DFT results

compound & space group & functional & V/N [Å^3/atom] \\
\hline
monoclinic HfTiO$_{4}$ & P2$_{1}$ & MACE-MPA-0 (machine-learned potential) & 10.8 \\